Calculated properties

## ScGaN2 (space group Fd-3m), (001) surface, 8.7 Å film
PET-OMAD-S (machine-learned potential) results
surface energy: 1.03 J/m2